Simulation summary

When Cu2C3N3H3I2 in Cmc21 is calculated with r2SCAN meta-GGA, the electron band mass is 3.60 m0.
When cubic Ca4P6N12S in No. 217 is calculated with r2SCAN meta-GGA, the electron band mass is 0.55 m0.
When BiMnF5 in C2/c is calculated with r2SCAN+U, the Vzz(Bi) is -26.4 ×10²¹ V/m², the Bi-site field-gradient asymmetry parameter is 0.96, the modulus of the bismuth nuclear quadrupole coupling e²Qq/h is 269 MHz, the max. NQR freq. (Bi) is 41.4 MHz, the Vzz(Mn) is 3.47 ×10²¹ V/m² and the Mn-site field-gradient asymmetry parameter is 0.58.
When hexagonal CrP3O9 in No. 188 is calculated with r2SCAN+U, the electron effective mass mn* (density of states) is 20 m0, the effective DOS Nc (T = 300 K) is 2.3e+21 per cm³, the spacing of the two lowest conduction bands in the spin channel of the CBM is 0.00 eV, the mh* is 16 m0, the valence-band density-of-states effective mass is 20 m0 and the valence-band effective DOS at 300 K is 2.3e+21 per cm³.
When orthorhombic V2O4(SO4) in No. 62 is calculated with r2SCAN+rVV10, the Vzz(V) is 4.25 ×10²¹ V/m², the V-site field-gradient asymmetry parameter is 0.11, the modulus of the vanadium nuclear quadrupole coupling e²Qq/h is 5.35 MHz, the max. NQR freq. (V) is 1.14 MHz, the Vzz(S) is -8.05 ×10²¹ V/m² and the S-site field-gradient asymmetry parameter is 0.33.
When monoclinic Mg3Mn3(AsO4)4 in No. 14 is calculated with r2SCAN+U, the closest As–O contact distance is 1.64 angstrom, the closest Mg–O contact distance is 1.93 angstrom and the closest Mn–O contact distance is 2.06 angstrom.
When Ba2Pd5Ge3 in Ibam is calculated with r2SCAN meta-GGA, the cell volume per atom is 21 Å³ per atom.
We ran r2SCAN+rVV10 on monoclinic TlPrP2Se6 in No. 14 and found that its closest P–Se contact distance is 2.16 angstrom, its closest Pr–Se contact distance is 3.07 angstrom and its closest Tl–Se contact distance is 3.27 angstrom.